gallium germanium telluride (GaGeTe) [R-3m], gap: HSE06, wavelength: 589, thickness: 500
functional: an independent-particle absorption spectrum (r²SCAN, shifted to HSE06's gap)
theoretical optical absorption edge minus bandgap: 0.52 eV
index of refraction at 589 nm: 3.55
birefringence at 589 nm: 0.040